With a mean-field microkinetic model on r2SCAN+rVV10//rev-vdW-DF2 (worse than guessing on published processes), we obtain for thermal ALD of ZrSi2 on Si-terminated ZrSi2(021) (axes c < a < b) from Zr(N(CH3)2)4, then SiH4, then H2 (doses: 10 Pa for 2 s then 100 Pa for 10 s then 100 Pa for 10 s, with 5 s purges) (remark: this model missed its lab check; growth from the precursor alone may be false; the model has no sink for the precursor's carbon, so any that stays limits growth; unlimited, CVD-like growth from an endless supply of gas, with solid C favoured) a net Si loading per cycle at T = 300 °C of 4.5 atoms/nm² and a net Zr loading per cycle at T = 300 °C of 2.2 atoms/nm².